Within RPBE//rev-vdW-DF2, O2 dissociation (O2* → 2 O*) on Ir(111) with 2.9 preadsorbed PF3 per nm² (1.03 nm² cell) (remark: any barrier to entering the layer is left out) is found to have a saddle-point energy with respect to the gaseous reactant of -0.59 eV.

Within rev-vdW-DF2, the reaction Ru(cod)(CO)3* → Ru(cyclo[CCH2CH2CHCHCH2CH2CH])(CO)3* + H* on Ru(0001) (cod: 1,5-cyclooctadiene) (remark: this method missed its lab check) is found to have a saddle-point energy with respect to the gaseous reactant of -3.75 eV.

the formation of COOH* and H* from HCOOH* on the Mo(110) slab with Cp preadsorbed at a surface density of 2.3 nm⁻² (1.75 nm² cell) was studied in r2SCAN+rVV10//rev-vdW-DF2 (remark: the same calculation in rev-vdW-DF2 missed its lab check on clean surfaces' barriers; any barrier to entering the layer is left out), where its saddle-point energy with respect to the gaseous reactant equals -1.56 eV.

cyclo[CH2CH2CH2CH2CH2CH2]_ads → cyclo[CH2CH2CH2CH2CH2CH]_ads + H_ads at the rhodium (111) surface was studied in RPBE//rev-vdW-DF2, where its saddle-point energy with respect to the gaseous reactant equals 1.27 eV.

dissociation of adsorbed SiHI3 into SiHI2* and I* on Si-terminated C54 TiSi2(111) was studied in RPBE//rev-vdW-DF2, where its saddle-point energy with respect to the gaseous reactant equals 0.73 eV.

Within r2SCAN+rVV10//rev-vdW-DF2, SiCl3N(C(CH3)(NCH(CH3)2))(CH(CH3)2)* → iPr-amd* + SiCl3* on the Co/Si-terminated CoSi(100) surface (iPr-amd: N,N'-diisopropylacetamidinate) (remark: the same calculation in rev-vdW-DF2 missed its lab check; only an estimate, as no saddle converged; the slab's lower magnetic state isn't used; further bonds break past the saddle) is found to have a saddle-point energy with respect to the gaseous reactant of -0.33 eV.